r2SCAN+rVV10 gives trigonal thallium cadmium rhodium chloride TlCdRhCl6 (space group P312, #149) a nearest-neighbour Rh–Cl distance of 2.35 Å, a nearest-neighbour Cd–Cl distance of 2.62 Å and a nearest-neighbour Tl–Cl distance of 3.12 Å.

HSE predicts that Zn2SiO5 (space group Imm2) has a computed bandgap of 4.40 eV.